PBE run on intermetallic MnFe2Pt2Pd7 [Pmm2, No. 25], on the lattice of MnFe2Pt2Ni7 finished: magnetic moment per atom = 1.02 μ_B/atom
PBE run on SrPbCrNbO6 [F-43m, No. 216], -1.5% biaxial strain in the (001) plane finished: magnetic moment per atom = 0.30 μ_B/atom
WC run on intermetallic MnCo [P4/mmm, No. 123] finished: magnetic moment per atom = 0.37 μ_B/atom
PBE run on ordered W0.5Mo0.5Co3 [P-6m2, No. 187], +1% uniaxial strain along [0001] finished: magnetic moment per atom = 0.24 μ_B/atom
PBE+U run on Cd2CrMnO5 (cadmium chromium manganese oxide) [Ima2, No. 46] finished: magnetic moment per atom = 0.78 μ_B/atom
PBE run on SrNi2Si4 (strontium nickel silicide) [Fddd, No. 70] finished: magnetic moment per atom = 0.00 μ_B/atom
PBE+U run on GeVCO5 [P31, No. 144] finished: magnetic moment per atom = 0.12 μ_B/atom
vdW-DF-cx run on BaMnPbSb (barium manganese lead antimonide) [Imm2, No. 44] finished: magnetic moment per atom = 0.01 μ_B/atom